First-principles data

SbCl5 (P63/mmc), at 1.5 GPa; vdW-DF-cx; effective mass of electrons 0.39 m_0